- Hf2ZrTi3Al6 in C2/m: DFT-LDA (remark: doubtful: it includes the strain energy of another functional's geometry) ΔE_mix vs. P4/mmm HfTiAl2 and P4/mmm ZrTiAl2 0.184 meV atom⁻¹